DFT results

formula	space group	system	method	remark	result
amorphous In-Ga oxide (In:Ga = 1:5)	-	O atom (neighbours Ga at 1.78 Å (which has 4 O), Ga at 1.79 Å (4 O); 3.26 Å from the defect) at an O vacancy (charge 0; the missing O was bonded to 1 In and 2 Ga; nearest metals Ga at 1.4 Å, In at 2.0 Å, Ga at 2.7 Å, Ga at 2.9 Å and Ga at 3.3 Å)	r2SCAN with a full core hole	such values missed their lab check; a learned potential made the glass	O K-edge NEXAFS onset shift referenced to the same atom without the defect -1.18 eV; defect-induced shift of the same atom's O K-edge absorption centroid 0.00 eV
surface reaction SiF$_4$_ads → SiF$_3$_ads + F_ads on single-crystal Pt(111)	-	-	optB88-vdW//rev-vdW-DF2	the same calculation in rev-vdW-DF2 missed its lab check	activation energy from the adsorbed reactant 1.15 eV; transition-state energy referenced to the vapor-phase reactant 0.85 eV
HfZrO4	Pc	Sc on Hf's site next to W on Hf's site, polar orthorhombic phase, Hf and Zr in alternate (001) planes, charge 0, spin 1/2, about C1 symmetry, nucleus: Zr with 7 O at 2.03 to 2.25 Å, 3.47 Å from the atom with the most spin	DFT-HSE06	not checked against measurements	C$_Q$(⁹¹Zr) 21.6 MHz; EFG asymmetry (V$_{xx}$ − V$_{yy}$)/V$_{zz}$ 0.82
single Ru adatom on a MoSe$_2$ monolayer	-	-	transition-state theory on HSE06//r2SCAN+rVV10	the same calculation in r2SCAN+rVV10 missed its lab check on barriers; the prefactor is assumed, and may be tenfold off	hopping rate per path in the easiest direction at 25 °C 0.014 s⁻¹; hopping rate per path in the easiest direction at 100 °C 15 s⁻¹; hopping rate per path in the easiest direction at 250 °C 48000 s⁻¹; hopping rate per path in the easiest direction at 400 °C 4.5e+06 s⁻¹
(0001)-oriented α-Al$_2$O$_3$ with a hydroxylated surface (15.3 bridging OH sites/nm²)	-	band of the O-H stretch of weakly hydrogen-bonded OH bonded to two Al (2 modes per cell) at the reacting site after the step O-H* + HfCl4 → O-HfCl3* + HCl, cell area 1.4 nm²	DFT-PBEsol	the product may have lower forms	average length of the stretching bonds 0.978 Å
BPSG with an atomic ratio B:P:Si = 3:2:14 (modeled as Si$_{28}$B$_6$P$_4$O$_{75}$)	-	reaction Si-O + CH3OH → Si-OCH3 + H-O of one molecule with one Si-O bond, one 1.63 Å bond chosen for a low-energy saddle point, first coordination shell 4 O around the attacked Si and 1 P + 1 Si around the leaving O, whose bond angle is 151°	r2SCAN+rVV10	not checked against measurements; the glass is a bond-switching model	E(pre-reaction complex) − E(empty glass) − E(free molecule) -0.66 eV
Ni	Fm$\bar{3}$m, no. 225	I bound to a monovacancy, FM, with equilibrium vacancies, at 1 bar I2, compound formation neglected	RPBE	not checked against measurements	log10 of the iodine solubility (atoms per host atom) at 100 °C -41.9; log10 of the iodine solubility (atoms per host atom) at 400 °C -25.3; log10 of the iodine solubility (atoms per host atom) at 800 °C -17.5
trigonal α-quartz SiO$_2$ (0001), bare and siloxane-reconstructed, then loaded with HCl at 3.5 per square nanometre	-	recoil ejection of OH from the surface, 6.983 eV of recoil energy imparted along the outward normal to the entire OH moiety, attached via 1 O–Si bond with its O lying 0.72 Å beneath the topmost atom, 1.44 nm² simulation cell, 0 K, single run	r2SCAN molecular dynamics	-	normal kinetic energy of OH at 6.38 fs 4.97 eV; normal kinetic energy of OH at 14.39 fs 2.66 eV; normal kinetic energy of OH at 24.89 fs 1.25 eV; normal kinetic energy of OH at 41.39 fs 0.60 eV; normal kinetic energy of OH at 62.39 fs 0.35 eV
amorphous gallium zinc oxide with an atomic Ga:Zn ratio of 1:2	-	O atom (bonded to 1 Ga and 3 Zn; 3.37 Å from the defect) at an O vacancy (charge 0; the missing O was bonded to 2 Ga and 1 Zn; nearest metals Zn at 1.5 Å, Ga at 1.9 Å, Ga at 2.4 Å, Zn at 3.2 Å and Zn at 3.4 Å)	LAK on r2SCAN geometries	such values missed their lab check; a learned potential made the glass	¹⁷O NMR quadrupolar coupling parameter C_Q 1.87 MHz
Ge-I	-	single vacancy paired with a F interstitial defect, at the measured lattice, charge 0, spin 1/2, about Cs symmetry, nucleus: Ge with 4 Ge at 2.44 to 2.47 Å, 6.08 Å from the atom with the most spin, mean of 2 alike	DFT-HSE06	sensitive to the k-mesh	site spin magnetisation (Voronoi-cell integration) 0.016 electrons; integrated s spin density inside the atomic PAW sphere 0.004 electrons; p-orbital spin population in the atom's PAW sphere 0.006 electrons
the first transition state in the aqueous cleavage of the Si-Si bond of Si(OH)3-SiH2PH2 (a cluster model of phosphorus-doped silicon) by OH⁻	-	3 further explicit waters, etchant at 1 mol/L, associative path; at this point: Si-O forms and H transfer	B3LYP-D4/C-PCM	-	r(Si–Si_leaving) 2.335 Å; magnitude of the imaginary frequency ν‡ 105 1/cm; length of the partially formed Si-O bond 2.500 Å; angle between the forming bond and the leaving-group bond 78 degrees
free-standing (111) slab of polar orthorhombic (Pca21) HfO$_2$ with 6 cation layers	-	polar c axis, 1×2 cell, 2 OH⁻ on the P+ face and 2 H⁺ on the P− face, 2 Al_Hf + 1 V_O per 90 Å² cell, Al in the outermost cation layer of the P− face	LDA on r2SCAN+rVV10 geometries	not checked against measurements; includes a lasting rearrangement of the host; sensitive to the arrangement of H	doping-induced shift of the vacuum level at the positive polar face relative to that at the negative polar face -0.10 eV
180° domain wall on the (10$\bar{1}$0) plane in wurtzite Al$_{0.667}$Ca$_{0.167}$Hf$_{0.167}$N	-	zigzag inversion domain boundary (IDB*), single random configuration of 216 sites	LDA on r2SCAN+rVV10 geometries	not checked against measurements	σ$_{DW}$ 138 mJ/m²; mean ΔE$_{DW}$,mig (flat wall, single step) 358 mJ/m²
O vacancy at the 180° domain wall on (010) in polar orthorhombic (Pca2₁) HfO$_2$	-	with the tetragonal pattern kept and the polar layers in register, at +1% biaxial strain across the polar axis, charge +2, defect at (0.25, 0.75, 0.25) of the non-polar parent's cell, 3-fold O site, one defect per 53 Å² of wall	r2SCAN+rVV10	not checked against measurements; the wall slides freely from some places; the wall is held partway through a step, so it depends on the defects' spacing; uncorrected for its images' field, which can attract the wall	binding energy between defect and domain wall, E$_b$ > 0 for attraction 0.572 eV
wurtzite GaN	P6$_3$mc, no. 186	In atom occupying a Ga lattice site paired with a Mn atom occupying a Ga lattice site, charge -1, spin 5/2, about Cs symmetry, nucleus: In with 4 N at 2.08 to 2.11 Å, part of the defect, 3.21 Å from the atom with the most spin	DD-PBE0 on HSE06 geometries	-	C$_Q$(¹¹⁵In) -74.8 MHz; site spin magnetisation (Voronoi-cell integration) 0.007 electrons
atomic S on the Si-terminated MnP-type RhSi(011) surface	-	axes b < a < c, 1.3 S atoms/nm², most stable site	rev-vdW-DF2	this method missed its lab check on pure metals	ΔE$_{ads}$ for H$_2$S(g) + * → S* + H$_2$(g) (negative if exothermic) -1.05 eV
In$_2$O$_3$ (Ia-3) doped with selenium to 9.5×10²⁰ cm⁻³ (3.12% of the indium sites)	-	periodic neutral impurity centers of point group 1, first coordination shell of 6 O, pristine r2SCAN lattice vectors, non-SOC calculation	DFT-r2SCAN	not checked against measurements; another form is close in energy, and other methods may prefer it	ΔE$_V$ on doping (host-core aligned) -0.026 eV; Bloch spectral weight of the VB edge 86 %; Se-projected weight of the valence-band edge 0.1 %; CBM shift upon doping, with host-core alignment 0.181 eV; CBM spectral weight 79 %; fraction of the conduction band edge state on selenium 3.5 %
hafnon (HfSiO$_4$)	-	F atom occupying an O lattice site paired with Si on the Hf site, most stable geometry for each charge state	DD-r2SCAN	not checked against measurements	transition level ε(−1/0) measured from the VBM 6.23 eV; pressure coefficient of ε(0/-1) − E$_V$ 41 meV/GPa; pressure coefficient of the depth of the (0/-1) charge transition level below the conduction band edge -17 meV/GPa
am-InGaZnO$_4$	-	O atom (neighbours Ga at 1.86 Å (which has 4 O), In at 2.06 Å (5 O), In at 2.21 Å (6 O)), defect-free melt-quenched model 8, after rearrangement to a lower-energy configuration, 1 eV broadening, energies calibrated against the measured peak of ZnO	r2SCAN with half a core hole	not checked against measurements; a learned potential made the glass	O K-edge absorption intensity at the top of peak 1 of 3 (as a cross section) 0.84 Mb; O K-edge XAS peak cross-section (peak 2 of 3) 1.38 Mb; photoabsorption cross-section σ at the 3rd of 3 O K-edge peaks 0.56 Mb
amorphous In-Ga-Zn oxide (In:Ga:Zn = 1:4:1)	-	defect-free, quenched sample 8	LAK ΔSCF on r2SCAN geometries	such values missed their lab check; a learned potential made the glass	Δ[E$_B$(O 1s) − E$_B$(In 3d)] (mean binding energies, relative to crystalline In$_2$O$_3$) 0.27 eV; shift in the mean binding-energy separation (O 1s minus Ga 2p) with respect to crystalline β-Ga$_2$O$_3$ -0.18 eV; Δ[E$_B$(O 1s) − E$_B$(Zn 2p)] (mean binding energies, relative to crystalline ZnO) -0.11 eV
Ti$_5$Si$_3$	P6$_3$/mcm, no. 193	Br hopping between interstitial positions	DFT-r2SCAN	not checked against measurements	classical migration barrier in the [001] direction (no zero-point correction) 2.81 eV; [001] migration barrier ΔE$_{mig}$ including zero-point vibrational energy (ZPVE) 2.80 eV
V	Im$\bar{3}$m, no. 229	brittle cleavage parallel to the (110) crystallographic plane, bulk interplanar distance at the cut d = 2.11 Å	RPBE on rescaled r2SCAN geometries	not checked against measurements; may be of another magnetic state	relaxed work of separation W$_{sep}$ in the 1×1 surface cell (both surfaces combined) 4.52 J/m²; unrelaxed cleavage energy (total for both faces) 4.66 J/m²; maximum traction under rigid separation (estimated at the r2SCAN peak-traction opening) 27.2 GPa
free-standing (100) slab of polar orthorhombic (Pca21) ZrO$_2$ with 6 cation layers	-	Ps ∥ c, 1×2 supercell, clean faces, 1 Ce-for-Zr substitution(s) per 51 Å², located in the middle layers	r2SCAN on r2SCAN+rVV10 geometries	not checked against measurements; the doped film is only metastable	doping energy per Ce atom, fluorite CeO$_2$ source and m-ZrO$_2$ sink 0.585 eV per Ce; abs. change in face-to-face E$_{vac}$ offset (doped vs. undoped) 0.05 eV
La segregant at the Al-terminated Mo(110)/α-Al$_2$O$_3$(0001) coincidence interface	-	1 solute per 0.77 nm², 11:4 surface unit cell match, twist angle 7.1°, Al$_2$O$_3$ strain 2.4% and -3.9%	DFT-r2SCAN	not checked against measurements; an idealized interface, with no sites tried inside the Al2O3; the cell's two interfaces act on each other across the thin layer; a lower, rearranged form isn't counted	ΔE$_{seg}$ (free surface) for a solute moving from a bulk Mo substitutional site onto the Mo fracture surface, negative if bound -5.60 eV